Computed values

Calculations on the gas-phase reaction CH3NHCHCH2 → CH3NCHCH2 + H with optB88-vdW//PBE0-D3(BJ) (remark: not checked against measurements) yield a ΔH_298K of reaction of 347.1 kJ mol⁻¹.

Calculations on the gas-phase reaction CH3N(CH3)CHCHN(CH3)CH3 → 2 CH3N(CH)CH3 with ωB97M(2)//PBE0-D3(BJ) (remark: not checked against measurements) yield a ΔH_298K of reaction of 355.3 kJ mol⁻¹.

Calculations on the gas-phase oxidative addition of HI to Pt(CH2CHCH2)2 to form PtH(CH2CHCH2)2I with ωB97M-V//ωB97X-D3(BJ) (remark: this method missed its lab check on transition metals' reaction enthalpies; a species has a lower, rearranged form) yield a 298 K reaction enthalpy of -24.2 kJ mol⁻¹, a free enthalpy of reaction ΔrG at 100 °C and 1 bar of 28.6 kJ mol⁻¹, a free enthalpy of reaction ΔrG at 200 °C and 1 bar of 43.1 kJ mol⁻¹, a free enthalpy of reaction ΔrG at 300 °C and 1 bar of 57.6 kJ mol⁻¹ and a free enthalpy of reaction ΔrG at 400 °C and 1 bar of 72.0 kJ mol⁻¹.

With r2SCAN-D4//ωB97X-D3(BJ), we obtain for the gas-phase reaction HfI4 + Si(OCH3)(OSiH3)3 → Hf(OSi(OSiH3)3)I3 + CH3I (second reactant: a molecular model of a methoxy group; surface modeled: silica) (remark: not checked against measurements) a 298 K reaction enthalpy of -71.5 kJ mol⁻¹.

With PBE0-D3(BJ), we obtain for the gas-phase reaction InMe2(nPr) → InHMe2 + propene (remark: not checked against measurements) a ΔH_298K for the reaction of 100.2 kJ mol⁻¹ and a ΔS(298 K, 1 bar) for the reaction of 157 J/(mol K).

With CCSD(T)//PBE0-D3(BJ), we obtain for the gas-phase reaction Al(CH3)ClF → AlClF + CH3 (remark: not checked against measurements) a ΔH_298K of reaction of 351.3 kJ mol⁻¹.

With PBE0-D3(BJ), we obtain for the gas-phase reaction MoBr4 + NH3 → MoBr3(NH2) + HBr (remark: not checked against measurements) a ΔH_298K for the reaction of 58.0 kJ mol⁻¹ and a ΔS(298 K, 1 bar) for the reaction of 22 J/(mol K).

With r2SCAN-D4//PBE0-D3(BJ), we obtain for the gas-phase reaction SiI3OCH(CH2N(CH3)2)(CH3) → SiIOCH(CH2N(CH3)2)(CH3) + I2 (remark: not checked against measurements) a ΔH_298K of reaction of 224.3 kJ mol⁻¹.

Calculations on the gas-phase reaction Al(N(CH3)2)2(Me-amd) → Al(N(CH3)2)2 + Me-amd (Me-amd: N,N'-dimethylacetamidinate) with r2SCAN+rVV10//PBE0-D3(BJ) (remark: not checked against measurements) yield a ΔH_298K of reaction of 461.3 kJ mol⁻¹.

Calculations on the gas-phase reaction GaCl2(NHMe) → GaHCl2 + HN=CH2 with ωB97M(2)//PBE0-D3(BJ) (remark: not checked against measurements) yield a ΔH_298K for the reaction of 145.1 kJ mol⁻¹.

Calculations on the gas-phase reaction RuOF → RuO + F with CCSD(T)//PBE0-D3(BJ) (remark: not checked against measurements; the program warned about an electronic state; a ground state's spin is unsure; a large T1 diagnostic; spin-orbit coupling is treated only roughly) yield a ΔH_298K of reaction of 465.8 kJ mol⁻¹.

With optB88-vdW//PBE0-D3(BJ), we obtain for the gas-phase reaction Al(CH3CH(CH2)CH3)2(CH3O) → Al(CH3CH(CH2)CH3)(CH3CHCH2)(CH3O) + CH3 (remark: not checked against measurements) a ΔH_298K of reaction of 307.4 kJ mol⁻¹.